Computed values

Within PBE0-D3(BJ)/SMD//B3LYP-D4, the aqueous cleavage of the Ge-H bond of GeH3-H by NH2O⁻ (3 further explicit waters, etchant at 1 mol/L, direct path with no adduct) (remark: this method missed its lab check; a lower path may exist; ωB97M-V's barriers for Ge and SiGe are far above those from measured etch rates) is found to have a Gibbs energy barrier at 25 °C (largest rise from the reactants or any minimum reached first) of 123.4 kJ/mol and a log10 of the Eyring rate per bond in s⁻¹ (25 °C, 1 mol/L of etchant) of -8.8.